Calculated properties

With HSE06 on r²SCAN geometries, we obtain for an O atom (bonded to 1 In, 1 Ga and 2 Zn; 2.70 Å from the defect) at an O vacancy holding one H (charge +1; as H on metal; the missing O was bonded to 1 In and 2 Zn; nearest metals Zn at 2.0 Å, In at 2.1 Å, Zn at 2.3 Å, Ga at 2.8 Å and Ga at 3.0 Å) in amorphous InGaZnO4 (remark: such values missed their lab check; a learned potential made the glass) a ¹⁷O quadrupolar coupling constant C_Q of -3.02 MHz.